DD-r²SCAN predicts that the V_In–S_P center in ZB InP (charge-state-specific ground-state geometry) has a lowest principal value of the force dipole tensor at defect charge q = -2, Fermi level at the top of the valence band (positive when it dilates the crystal) of -8.5 eV, a middle eigenvalue of the elastic dipole tensor, charge state -2, EF at the valence band maximum (positive for lattice expansion) of -8.5 eV and a largest principal value of the elastic dipole tensor in charge state -2 with the Fermi level at the VBM (positive for lattice expansion) of -7.3 eV.
r²SCAN on HSE06 geometries predicts that the point defect Na_Al in sapphire (Al2O3) (charge 0, spin 1, about C1 symmetry, nucleus: Al with 6 O at 1.78 to 2.03 Å, 1.96 Å from the atom with the most spin, mean of 2 alike) has a ²⁷Al quadrupolar coupling constant of 4.45 MHz and an integrated spin magnetization in the atom's Voronoi volume of -0.006 electrons.
rev-vdW-DF2 predicts that Cl substituting for Si at the coincidence interface of tetragonal MoSi2(110) with two sheets of graphene (one solute atom per 0.71 nm², matched at 4:13 surface cells, rotated by 13.9°, graphene strained by 2.1% and 1.8%) (remark: not checked against measurements; an idealized interface, with no sites tried inside the graphene; the solute relaxes over 1 Å off that site) has a solute segregation energy to the energetically preferred site from a substitutional site in bulk MoSi2 (negative if bound) of -3.30 eV.
TASK gives V_As close to the interface of Al2O3 and As-terminated In0.5Ga0.5As(001) (depth 6.8 Å into In0.5Ga0.5As from interface 1 (top As-terminated In0.5Ga0.5As(001)/Al2O3 interface), bonded to 2 Ga and 2 In) (remark: one site in one model; the defect moves or rebonds away from this site; includes a wider rearrangement of the stack; not converged with the cell's size; the same calculation in HSE06 missed its lab check) an effective electron correlation energy, U_eff, of the defect in charge state -2 of -0.34 eV.
ωB97X-D3(BJ) predicts that the reactant complex of the gas-phase reaction MoH2Cp2 + Si(NH2)(OSiH3)3 → MoH2(NH2)Cp + Si(OSiH3)3(cyclo[CHCHCHCHCH]) (singlet; second reactant: a molecular model of an amino group on oxide; surface modeled: silicon oxynitride) has an interatomic distance R(Mo-C) for the bond cleaved during the reaction of 2.23 angstrom, a Mayer bond order of the Mo–C bond broken in the reaction of 2.44, an interatomic distance R(Si-N) for the bond cleaved during the reaction of 1.68 angstrom, a Mayer bond order of the Si–N bond broken in the reaction of 1.38, a Mo–N distance (bond formed in the reaction) of 3.91 angstrom and a Mayer bond order for the molybdenum–nitrogen bond established in the course of the reaction of 0.00.
ωB97M-V/SMD//B3LYP-D4 gives neutral Si–O bond hydrolysis in SiH2(GeH3)–OH (SiGe cluster model) in water (in neat water with 3 additional explicit waters, associative route) (remark: this method missed its lab check) a reactant-complex free energy at 25 °C, referenced to the free reactants of 15.6 kJ mol⁻¹, a ΔGIM relative to the sum of the isolated reactants (adduct intermediate, T = 25 °C) of 93.5 kJ mol⁻¹ and a ΔGPC relative to isolated reactants (T = 25 °C) of 14.7 kJ mol⁻¹.
r²SCAN ΔSCF on r²SCAN+rVV10 geometries predicts that a C atom (bonded to O and 2 C) of intact adsorbed hexafluoroacetylacetone (enol) on bare, unpassivated (101) surface of the anatase polymorph of TiO2 (0.86 nm⁻² coverage) (remark: not checked against measurements; at best metastable, as a reacted form is lower) has a C 1s binding energy shift relative to C bonded to O and 2 C in gas-phase Hhfac (heavy-atom neighbors at 1.23, 1.43 and 1.54 Å) of -2.50 eV, an initial-state part of the C 1s shift (relative to C bonded to O and 2 C in gaseous Hhfac, 1.23, 1.43 and 1.54 Å from its heavy neighbours) of -1.02 eV and a final-state (screening) part of the C 1s shift (relative to C bonded to O and 2 C in gaseous Hhfac, 1.23, 1.43 and 1.54 Å from its heavy neighbours) of -1.48 eV.
ωB97M-V/SMD//B3LYP-D4 gives the second intermediate in the aqueous cleavage of the Zr-N bond of ZrF3-NH2 (a cluster model of the oxidised surface of a nitride of Zr) by H2O2 (keeping its O-O bond) (3 further explicit waters, etchant at 1 mol/L, a path on which the metal first binds the new group; at this point: with the bond whole and a new group other than water on the metal) a Wiberg bond order (WBO) of the zirconium–nitrogen bond to the leaving group of 0.34, an IAO atomic charge at the Zr centre of 1.81 e and a leaving-nitrogen IAO charge of -0.80 e.
HSE06 (partly with r²SCAN force constants) + T-matrix and Boltzmann transport gives As on Si's site in beta-Si3N4 (P63/m) (charge -3, As relaxed off the site, like an interstitial beside a vacancy, no free-carrier scattering, 1e20 defects/cm³, averaged over directions) (remark: the same calculation in r2SCAN missed its lab check on dopants that give free carriers; the defect's scattering is probably a little low; this method makes the pure crystal's conductivity far too high) a lattice thermal conductivity at 300 K with defect scattering from force-constant changes only of 75.6 W m⁻¹ K⁻¹.
PBEsol on HSE06 geometries predicts that Pt on Ti's site in tetragonal SrTiO3 (I4/mcm) (charge +1, spin 1/2, about C1 symmetry, nucleus: O with 1 Pt at 1.94 Å, 1 Ti at 2.04 Å and 3 Sr at 2.66 to 2.78 Å, 1.94 Å from the atom with the most spin) (remark: some of the distortion may be the host's own) has an isotropic hyperfine interaction with the oxygen-17 nucleus of -3.52 MHz, an electron–nuclear dipolar coupling constant T for ¹⁷O (A∥ = A_iso + 2T) of -17.2 MHz, a ¹⁷O CQ of -6.24 MHz and an integrated spin magnetization in the atom's Voronoi volume of 0.115 electrons.
DD-PBE0 on HSE06 geometries predicts that the V_Al–Ga_Al center in wurtzite AlN (P63mc) (charge -1, spin 1, about C1 symmetry, nucleus: N with 3 Al at 1.80 to 1.82 Å, 3.45 Å from the atom with the most spin) has an a_iso(¹⁴N) of 3.36 MHz, a ¹⁴N dipolar HFCC A_dip (A∥ = A_iso + 2A_dip) of 2.27 MHz, a CQ(¹⁴N) of 0.35 MHz and an integrated spin magnetization in the atom's Voronoi volume of 0.093 electrons.
rev-vdW-DF2//r²SCAN+rVV10 gives the removal of one surface atom as WF4(g) on W(100) surface carrying 15.0 adsorbed fluorine atoms per nm², with no termination before adsorption (0.80 nm² slab cell) (remark: not checked against measurements; an upper bound; r2SCAN+rVV10's magnetism here may be an artefact) a removal energy of the most easily removed site found, with surface species providing any ligands of 5.13 eV.
HSE06 ΔSCF on r²SCAN+rVV10 geometries predicts that a C atom (in C12H33HfN4; bonded to 3 H and C; one of 4 alike) of reacted Hf(NEtMe)4 (turned into C12H33HfN4 (with H from the slab, on O)) on amorphous HfO2 surface with OH at an areal density of 6.7 nm⁻² (0.42 nm⁻² coverage) (remark: not checked against measurements; one small patch, and a learned potential made the glass; other products may be lower) has a C 1s core-level shift vs. C bound to 3 H and another C in gas-phase TEMAH of -0.75 eV.
optB88-vdW on rev-vdW-DF2 geometries gives an ordered monolayer of the amine C10H6F17N (R-NH2 → RNH2*, R = 1H,1H,2H,2H-perfluorodecyl) on bare Ta(110) surface (remark: this kind of calculation missed its lab check) a grafting density σ with minimum energy per molecule (σ = 2.61, 3.26 or 3.72) of 2.61 molecules/nm².
r2SCAN gives CdTe (F-43m) with N on 1.56% of the Te sites (2.3×10²⁰ cm⁻³) (periodic array of neutral dopants, at the undoped r2SCAN+rVV10 lattice, no spin-orbit coupling) (remark: not checked against measurements) a number of free holes per dopant atom of 1.
binary-encounter-Bethe (BEB) theory on G0W0 levels//ωB97X-D3(BJ) predicts that gaseous RhH2F (name: fluorodihydridorhodium) (remark: not checked against measurements; a species has a lower, rearranged form) has a total electron ionization (EI) cross-section maximum of 8.36 Å² and an incident electron energy at maximum ionization cross section of 86 eV.
transition-state theory with Eckart tunneling on ωB97M-V//ωB97X-D3(BJ) gives the gas-phase protolysis MoCp2Cl2 + CH3OH → Mo(CH3O)Cp2Cl + HCl (remark: this method missed its lab check on rates) a log₁₀ of the rate coefficient in cm³ molecule⁻¹ s⁻¹ at 100 °C in the high-pressure limit of -28.3, a log₁₀ of the rate coefficient in cm³ molecule⁻¹ s⁻¹ at 200 °C in the high-pressure limit of -25.5, a log₁₀ of the rate coefficient in cm³ molecule⁻¹ s⁻¹ at 300 °C in the high-pressure limit of -23.6 and a log₁₀ of the rate coefficient in cm³ molecule⁻¹ s⁻¹ at 400 °C in the high-pressure limit of -22.3.
optB88-vdW on rev-vdW-DF2 geometries gives an ordered monolayer of the phosphonic acid C11H26NO3P (R-PO(OH)2 → RPO3H* + ½ H2, R = 11-aminoundecyl) on bare Mo(110) (remark: not checked against measurements; a small difference, which magnifies errors) a ΔE_rxn per additional molecule for a coverage change from 3.58 to 4.09 nm⁻² (exothermic if negative) of -4.6 eV and a ΔE_rxn per additional molecule for a coverage change from 4.09 to 4.77 nm⁻² (exothermic if negative) of -5.0 eV.
r²SCAN+rVV10 gives the etch step (*O)SiCl3 + HCl(g) + H2O(g) → *OH + H2O(g) + SiCl4(g) (HCl breaking the last Si-O back bond, with H2O as the proton's relay; once the site has reacted with 2 HCl) on α-cristobalite SiO2(101) slab terminated by 4.9 single Si–OH groups per nm² of surface (A_cell = 1.63 nm²) (remark: this method missed its lab check on barriers; a higher saddle may lie on the way; the saddle covers only a later part of the step; the saddle covers only part of the step) a ΔETS vs. isolated reactants of 0.71 eV and an activation energy of the reverse reaction starting from the adsorbed products of 1.30 eV.
HSE06 predicts that the point defect Na_Sb in stibnite (Sb2S3) (4c Wyckoff site, 6 S neighbors, mean distance 2.84 Å) (remark: a lower state may be missing) has an ε(0/2−) − Ev of 0.59 eV and an Ec − ε(0/2−) of 1.24 eV.
r²SCAN + one-dimensional multiphonon theory with HSE06 coupling predicts that the H_i–Y_Zr center in ZrHfO4 (Pc) (total spin moment of 1 μB in the -1 charge state and 0 μB in the -2 charge state, with a metastable structure in the -1 charge state) (remark: one charge is never the lowest (negative U); from an extrapolated curve; such values missed their lab check badly, and real capture can be far faster) has an electron capture cross section by direct multiphonon emission at 300 K for the defect in charge state -1 of 6.1e-18 cm².
r2SCAN predicts that an In atom (neighbours O at 2.10, 2.11, 2.12, 2.14 and 2.36 Å; nearest metal Ga at 3.22 Å; 4.22 Å from the defect) at an O vacancy with one H 3.6 Å away (charge 0; as H on metal; the missing O was bonded to 1 In, 1 Ga and 2 Zn; the metals nearest to the vacant site are In at 2.0 Å, In at 2.0 Å, Zn at 2.1 Å, Ga at 2.6 Å and Zn at 3.3 Å) in amorphous In-Ga-Zn-O (In:Ga:Zn = 1:1:2) (remark: not checked against measurements; a learned potential made the glass; it may ionize in a larger cell; this method's Ga and In couplings were 30 to 70% too small in two measured radicals; the isotropic part lacks core polarization; this form is never the stable one in HSE06) has a Fermi contact term for ¹¹⁵In of 173 MHz, a weakest principal hyperfine coupling to the indium-115 nucleus of 171 MHz, a second-strongest principal hyperfine coupling to the indium-115 nucleus of 172 MHz and a strongest principal hyperfine coupling to the indium-115 nucleus of 177 MHz.
r²SCAN+rVV10 predicts that polar orthorhombic Hf0.5Zr0.5O2 (space group Pca2_1) with 12.5% of the cations replaced by Sc and 6.25% by W (no applied stress, one quasirandom Hf13Zr13Sc4W2O64 supercell, lowest-energy route found for polarity inversion of 32 f.u., path unconstrained) has a volume per cation at the transition state of 33.58 Å3 and a calculated bandgap energy (at the transition state) of 3.21 eV.
HSE06 (partly with r²SCAN force constants) + T-matrix predicts that the point defect Cu_i in rock-salt MgO (defect charge of +1) (remark: not checked against measurements; the defect's scattering is probably a little low; a charged defect's resonance can depend on the cell's size; rough, as an atom is too loosely held to be harmonic) has a minimum resonant phonon-scattering frequency, sharp or broad, from the phase shifts δ(ω) of 1.6 THz.
HSE06 on r²SCAN geometries gives an extra Co atom in organosilicate glass (SiCOH), CH2 bridge fraction 25% (q = +1 e, averaged over the simulation cells) (remark: not checked against measurements; the glass is a bond-switching model) an effective migration barrier over 10 Å, measured from the lowest site of 0.69 eV.
TASK on r²SCAN geometries gives cubic BN (F-43m) with Ge on 3.12% of the B sites (2.7×10²¹ cm⁻³) (periodic array of neutral dopants, at the undoped r2SCAN lattice, no spin-orbit coupling) (remark: not checked against measurements) an EF relative to the CB edge (undoped host, rigid bands, equal number of added electrons) of 0.785 eV and a DOS(EF) of the pristine host under equivalent rigid-band electron doping of 5.5e+21 per eV per cm³.
r2SCAN gives an O atom (bonded to 4 In; 3.17 Å from the defect) at an O vacancy (charge +2; the missing O was bonded to 2 In and 1 Ga; nearest metals Ga at 2.1 Å, In at 2.2 Å, In at 2.3 Å, In at 3.1 Å and Zn at 3.4 Å) in amorphous In-Ga-Zn-O (In:Ga:Zn = 3:1:1) (remark: such values missed their lab check; a learned potential made the glass) an electric quadrupole coupling constant C_Q of the O-17 nucleus of 1.69 MHz and a ηQ of 0.74.
r²SCAN+rVV10 predicts that a neutral N atom on Si's site in (110) face of silicon capped with chlorine atoms (in-plane supercell area 1.25 nm²) (remark: this method missed its lab check; includes a rearrangement of the surface; includes the strain of a crowded layer) has a segregation energy from the sixth atomic layer to the second atomic layer, negative if favourable of -0.74 eV, a subsurface segregation energy from layer 6 to layer 3, negative if favored of -0.15 eV and an E_seg, 6th → 4th layer (negative if favorable) of -0.07 eV.
optB88-vdW//rev-vdW-DF2 predicts that the elementary step SiH2N(C(CH3)(NCH3))(CH3)* → SiHN(C(CH3)(NCH3))(CH3)* + H* on CoSi2(110) with mixed Co/Si termination (remark: not checked against measurements) has a ΔE_rxn (species adsorbed separately) of 0.07 eV.
HSE06 on r²SCAN+rVV10 geometries gives indium-doped wurtzite GaN (16.7% of cation sites) ((0001) epitaxial film, biaxial strain of -3%, alloy modelled by one Ga40In8N48 SQS, spatially uniform P reversal passing through hexagonal BN-like layers) (remark: not checked against measurements) a ΔEsw (switching barrier) of 644.0 meV per formula unit.
DD-PBE0 on HSE06 geometries gives N on B's site next to interstitial H in h-BN (P63/mmc) (at the measured lattice, charge -2, spin 1/2, about C1 symmetry, nucleus: B with 3 N at 1.43 to 1.44 Å, 2.39 Å from the atom with the most spin) an isotropic ¹¹B hyperfine coupling constant of 29.5 MHz, a b(¹¹B) (A∥ = a + 2b) of 5.60 MHz, a ¹¹B quadrupolar coupling constant CQ of 4.11 MHz and an integrated spin magnetization in the atom's Voronoi volume of 0.023 electrons.
r²SCAN molecular dynamics predicts that the recoil ejection of H from the surface of HCl-treated Si(111) (starting termination of one H per top Si, uptake of 1.7 HCl per nm²) (single recoil event of 4.131 eV, outermost H knocked outward at 0° to the surface normal, 1 H-Si bond to the substrate, 1.15 nm² supercell at 0 K) has a H restoring force (t = 1.98 fs) of 2.54 eV/Å, a H restoring force (t = 4.34 fs) of 2.66 eV/Å, a H restoring force (t = 7.51 fs) of 1.30 eV/Å, a H restoring force (t = 11.71 fs) of 0.64 eV/Å and a H restoring force (t = 18.8 fs) of 0.21 eV/Å.